Simulation summary

free-standing ZrO₂ slab (parent phase: polar orthorhombic Pca21, orientation: (011), cation layers: 10), polar axis c, bare by one-shot HSE06 on r2SCAN+rVV10 orbitals and geometries (remark: this method missed its lab check; it may have no barrier to the lower form; only metastable; the k-mesh can miss a band edge) → IP (bulk VBM, P⁺ surface) 6.19 eV, IP (bulk VBM, P⁻ surface) 8.12 eV
slab model of the monoclinic Hf₀.₅Zr₀.₅O₂ (100) surface (P21/c, free-standing, 6 cation layers), Hf and Zr in alternate planes, with 1 × (O replaced by 2 F) on each face per 27 Å² cell by r2SCAN+rVV10 (remark: not checked against measurements; the k-mesh can miss a band edge) → VBM depth below the mean vacuum level of the two faces 9.06 eV, mean of the top- and bottom-surface EAs 4.64 eV